First-principles data

CrLaGe₃ (10-11) surface (space group P6₃/mmc), terminated by half a layer of Cr, with La beneath by DFT-r2SCAN -> tensile surface stress τ averaged over in-plane directions 0.6 N/m
skutterudite IrP₃ (310) surface, P-terminated, with 2 P, 2 P (out of 3 P) and 2 Ir beneath by DFT-r2SCAN -> work function Φ 5.2 eV
LuNbO4 (space group P2/c), O vacancy, site 4g at 0.26 0.44 0.98 by r2SCAN with HSE06 band edges (remark: further charges may be stable) -> unpaired electron count at charge +2 0.00, unpaired electron count at charge +1 1, unpaired electron count at charge 0 0.00
luzonite-type In₀.₂₅Ga₀.₇₅As, Va_As center by r2SCAN+rVV10 with HSE06 band edges -> ZPL for capture of a valence-band hole (initial charge state 0) 0.54 eV, Franck–Condon shift for hole capture at charge 0 0.35 eV, mean phonon energy ħω for hole capture at q = 0 13 meV, lower-bound estimate of the Huang–Rhys parameter S for hole trapping in charge state 0 26.3, classical barrier ΔE_b for non-radiative hole capture in the 0 charge state 0.03 eV
SnZn₂GeN₄ (101) surface (space group I-4), terminated by half a layer of Zn, with N and Zn beneath, from the bulk band edges by DFT-HSE06 -> ionization potential (IP) 6.5 eV
TiGe₂O₆ (100) surface (space group C2/c), terminated by 2 O, with Ge beneath, from the bulk band edges by DFT-HSE06 -> electron affinity (EA) 4.1 eV
monoclinic ZrO₂ (space group P2₁/c), Va_Zr–Hf_Zr center by DFT-HSE06 (remark: the host may rearrange around Hf_Zr–v_Zr(-1); Hf_Zr–v_Zr can rearrange into a lower defect) -> μ_spin(q = -1) 1 μB
C₉H₇BrCuN₃O₂ (103) surface (space group P-1), terminated by 2 H (out of C₃H₂), with O (out of O₂NH), C₂NHBr (out of C₃N₂HBr), half a layer of C, CN (out of C₃N₂HBr), ONH (out of O₂NH), 3 C (out of C₃H₂) and CuH beneath, from the bulk band edges by DFT-HSE06 -> ionization potential (IP) 5.7 eV
In₂Sr₃P₄ (space group Pnnm), Sr_In center by DFT-HSE06 -> trap level E_t − E_v (−/0) 0.02 eV, trap depth E_c − E_t (−/0) 1.31 eV
GaIn₂Cu₃Se₆ (space group C2), Va_Cu center, site 2a: 0 0 0 by DD-RSH-CAM -> trap level E_t − E_v (−/0) 0.04 eV, trap depth E_c − E_t (−/0) 1.34 eV
GaAgGeSe₄ (100) surface (space group I-4), terminated by half a layer of Se, with half a layer of Se and AgGaGe beneath, from the bulk band edges by r2SCAN+rVV10 -> ionization potential (IP) 6.4 eV
GaN, migration of the Li interstitial, q = +1 by DFT-r2SCAN (remark: this method missed its lab check) -> E_m along [0 0 1] 1.18 eV
InYF₆ (space group Fm-3m), In_Y center, optimal growth conditions for forming the defect by r2SCAN with HSE06 band edges -> formation energy with the Fermi level at midgap -0.09 eV
α-Al2O3 (space group R-3c), Cl on O's site next to Zn on Al's site by DFT-HSE06 -> μ_spin(q = +2) 2 μB, μ_spin(q = +1) 1 μB, μ_spin(q = 0) 0 μB
Ge₃PO₄F₃ (10-10) surface (space group R3), terminated by Ge (out of Ge₂O), with F (out of GeF), O, half a layer of F and PO beneath, from the bulk band edges by DFT-r2SCAN -> electron affinity (EA) 2.7 eV
scheelite-type LaAsO₄, arsenic–lanthanum anti-site defect pair, charge: 0 by DFT-r2SCAN (remark: ends as another defect, in which an exchanged atom lies far from the site that it was given) -> formation energy of a close antisite pair 7.22 eV
TmRbO₂ (space group R-3m), Zr_Tm center by r2SCAN with HSE06 band edges (remark: further charges may be stable) -> non-4f unpaired-electron count for net charge +1 0.00, non-4f unpaired-electron count for net charge 0 1
Pt₂KS₃ (space group R-3m), Va_Pt center, Wyck. 9e, frac. coords [0.5, 0, 0] by DFT-HSE06 (remark: further charges may be stable) -> trap level E_t − E_v (0/2+) 0.55 eV, trap depth E_c − E_t (0/2+) 1.57 eV, trap level E_t − E_v (2−/0) 1.14 eV, trap depth E_c − E_t (2−/0) 0.98 eV
Cu3Au-type SnPt₃ (111) surface, SnPt3-terminated, with SnPt3 beneath by DFT-r2SCAN -> work function Φ 5.2 eV
monoclinic HfO2 (space group P21/c), C on O's site next to interstitial H by DFT-r2SCAN -> metastable trap level E_t − E_v (3+/4+) 0.82 eV, metastable trap level E_t − E_v (2+/3+) 1.70 eV, metastable trap level E_t − E_v (+/2+) 1.75 eV, metastable trap level E_t − E_v (0/+) 2.17 eV, metastable trap level E_t − E_v (−/0) 1.98 eV
Al₂GaN₃ (space group Cc), Fe_Ga center by r2SCAN with HSE06 band edges -> trap level E_t − E_v (+/2+) 0.33 eV, trap depth E_c − E_t (+/2+) 4.24 eV, trap level E_t − E_v (0/+) 0.89 eV, trap depth E_c − E_t (0/+) 3.68 eV, trap level E_t − E_v (−/0) 3.61 eV, trap depth E_c − E_t (−/0) 0.96 eV
InPd₂ (space group Pnma), neutral Va_Pd center, 4c site (0.16, 0.25, 0.57), under Pd-rich conditions by DFT-r2SCAN -> formation energy before relaxation 1.19 eV, ΔM_net 0.0 μB
Ti₆Si₂P (0001) surface (space group P-62m), Ti₃Si₂-terminated, with Ti₃P beneath by DFT-r2SCAN -> work function Φ 3.9 eV
Sr2TaN3 (space group C2/c), interstitial Ta by r2SCAN with HSE06 band edges -> unpaired electron count at charge +5 0.00, unpaired electron count at charge +3 0.00, unpaired electron count at charge +2 1, unpaired electron count at charge +1 0.00, unpaired electron count at charge 0 1, unpaired electron count at charge -1 0.00
α-CaAlF5 (space group C2/c), O on F's site, site 4e at 0 0.06 0.25, in the growth that favours it most by r2SCAN with HSE06 band edges -> formation energy with the Fermi level at midgap 0.91 eV
CdZnSi2P4 (space group I-4), Li on Zn's site by r2SCAN with HSE06 band edges -> trap level E_t − E_v (−/0) 0.04 eV, trap depth E_c − E_t (−/0) 2.09 eV
Zn₃P₂S₈ (space group P-4n2), Cl_S center, 8i position, fractional coordinates 0.03, 0.24, 0.37 by DFT-HSE06 -> trap level E_t − E_v (−/+) 1.78 eV, trap depth E_c − E_t (−/+) 1.67 eV
CuGa2AsS2 (space group I-4m2), Co on Cu's site, in the growth that favours it most by r2SCAN with HSE06 band edges (remark: further charges may be stable) -> formation energy at the VBM for charge state +1 -0.68 eV, formation energy at the VBM for charge state 0 0.17 eV
AlGeP (space group P3m1), Se_P center, 1b position, (x, y, z) = (1/3, 2/3, 0.08), growth chemical potentials giving the defect its lowest E_form by r2SCAN with HSE06 band edges (remark: further charges may be stable) -> formation energy at the VBM for charge state +1 -0.08 eV, formation energy at the VBM for charge state 0 1.17 eV
ordered Cd₀.₇₅Zn₀.₂₅O (100) surface (space group Pmn2₁), O-terminated, with 2 Cd beneath, from the bulk band edges by DFT-HSE06 -> electron affinity (EA) 5.0 eV
NaY(PO4)F (space group C2/m), Na on Y's site, in the growth that favours it most by r2SCAN with HSE06 band edges (remark: further charges may be stable) -> formation energy with the Fermi level at midgap -0.61 eV
tetragonal zircon VBiO₄, antisite vanadium on the Bi sublattice by DFT-HSE06 -> trap level E_t − E_v (2−/−) 3.32 eV, trap depth E_c − E_t (2−/−) 0.42 eV